Simulation summary

According to r2SCAN+rVV10, a-Si0.81Sr0.19OxNy (N/(N+O) = 0.38) (remark: a learned potential made the glass; this method failed its lab check; its conductivities tend to be low) has a Allen-Feldman thermal conductivity at 300 K of 0.849 W/(m K) and a thermal diffusivity at 300 K of 0.448 mm²/s.

According to r2SCAN+rVV10, a-Se50Te38Ge12 (remark: a learned potential made the glass; this method failed its lab check; its conductivities tend to be low) has a Allen-Feldman thermal conductivity at 300 K of 0.127 W/(m K) and a thermal diffusivity at 300 K of 0.105 mm²/s.

At the r2SCAN+rVV10 level, amorphous Al60B40 oxide (remark: a learned potential made the glass; this method failed its lab check; its conductivities tend to be low) shows a Allen-Feldman thermal conductivity at 300 K of 1.04 W/(m K) and a thermal diffusivity at 300 K of 0.475 mm²/s.

At the r2SCAN+rVV10 level, amorphous Ga36In32Zn32 oxide (remark: a learned potential made the glass; this method failed its lab check; its conductivities tend to be low) shows a Allen-Feldman thermal conductivity at 300 K of 0.770 W/(m K) and a thermal diffusivity at 300 K of 0.304 mm²/s.

According to r2SCAN+rVV10, a-SiO2-SrO-Al2O3 (42.5 mol% SrO and 14.9 mol% Al2O3, balance SiO2) (remark: a learned potential made the glass; this method failed its lab check; its conductivities tend to be low) has a Allen-Feldman thermal conductivity at 300 K of 0.658 W/(m K) and a thermal diffusivity at 300 K of 0.336 mm²/s.

According to r2SCAN+rVV10, amorphous Ge15As10Te46Se29 (remark: a learned potential made the glass; this method failed its lab check; its conductivities tend to be low) has a Allen-Feldman thermal conductivity at 300 K of 0.125 W/(m K) and a thermal diffusivity at 300 K of 0.104 mm²/s.

According to r2SCAN+rVV10, a-Se61As23Te16 (remark: a learned potential made the glass; this method failed its lab check; its conductivities tend to be low) has a Allen-Feldman thermal conductivity at 300 K of 0.143 W/(m K) and a thermal diffusivity at 300 K of 0.111 mm²/s.

At the r2SCAN+rVV10 level, amorphous Sb37S63 (remark: a learned potential made the glass; this method failed its lab check; its conductivities tend to be low) shows a Allen-Feldman thermal conductivity at 300 K of 0.208 W/(m K) and a thermal diffusivity at 300 K of 0.147 mm²/s.

At the r2SCAN+rVV10 level, a-Si0.76H0.24 (2.129 g/cm3) (remark: a learned potential made the glass; this method failed its lab check; its conductivities tend to be low) shows a Allen-Feldman thermal conductivity at 300 K of 0.586 W/(m K) and a thermal diffusivity at 300 K of 0.341 mm²/s.

According to r2SCAN+rVV10, a-Se63Si37 (remark: a learned potential made the glass; this method failed its lab check; its conductivities tend to be low) has a Allen-Feldman thermal conductivity at 300 K of 0.173 W/(m K) and a thermal diffusivity at 300 K of 0.143 mm²/s.

At the r2SCAN+rVV10 level, a-Se56Sb26Ge18 (remark: a learned potential made the glass; this method failed its lab check; its conductivities tend to be low) shows a Allen-Feldman thermal conductivity at 300 K of 0.156 W/(m K) and a thermal diffusivity at 300 K of 0.118 mm²/s.

According to r2SCAN+rVV10, a-Si0.61Y0.39OxNy (N/(N+O) = 0.2) (remark: a learned potential made the glass; this method failed its lab check; its conductivities tend to be low) has a Allen-Feldman thermal conductivity at 300 K of 0.778 W/(m K) and a thermal diffusivity at 300 K of 0.376 mm²/s.